DFT results

| compound | method | remark | surface reaction energy ΔE, each adsorbate in its own cell [eV] |
|---|---|---|---|
| dissociation of adsorbed SiHCl into adsorbed SiH and Cl on Ni(111) | rev-vdW-DF2 | not checked against measurements | -0.50 |